compound, symmetry, case, theory, remark, result
CaInSn, P63/mmc, at 0.5 GPa, HISS, doubtful, density of states N(E) averaged over approximately E_F ± 0.2 eV 0.253 states/eV per atom
B2 TiRu, Pm-3m, "-1.5% uniaxial strain along [111], other dimensions held", SCAN+rVV10, -, density of states N(E) averaged over approximately E_F ± 0.2 eV 0.217 states/eV per atom; mean Fermi speed 7.167 10⁵ m/s; strain energy E_s 3.962 meV/atom; stress along the uniaxial loading direction (positive for tension) -5.388 GPa
rhombohedral CoPd₃Ni₃, R3m, -, r²SCAN, -, density of states N(E) averaged over approximately E_F ± 0.2 eV 0.949 states/eV per atom; spin polarisation near the Fermi level -67.06 %; largest local magnetic moment (spin contribution) 2.086 μB
orthorhombic WIr₅Pd₂, Fmmm, -, r²SCAN, -, density of states N(E) averaged over approximately E_F ± 0.2 eV 0.831 states/eV per atom
tetragonal W₂NbAl₅, I4/mmm, -, HSE06, -, density of states N(E) averaged over approximately E_F ± 0.2 eV 0.377 states/eV per atom
tetragonal La₂Mg₅Si₃, P4mm, -, WC, -, density of states N(E) averaged over approximately E_F ± 0.2 eV 0.417 states/eV per atom
tetragonal Ca₂ScAg₄Ge₃, P-4m2, -, HSE06, -, density of states N(E) averaged over approximately E_F ± 0.2 eV 0.346 states/eV per atom; Voigt–Reuss–Hill shear modulus 24.07 GPa; Young's modulus (Voigt–Reuss–Hill average) 64.34 GPa; elastic modulus C11 84.15 GPa; elastic modulus C12 61.85 GPa; elastic modulus C13 48.52 GPa
CuPt-ordered InAs₀.₅Sb₀.₅, -, -, rMS-RPBEl, -, density of states N(E) averaged over approximately E_F ± 0.2 eV 0.037 states/eV per atom